First-principles data

r2SCAN gives Ta₆W₅Ir intermetallic (Immm, orthorhombic) a bulk modulus of 267 GPa.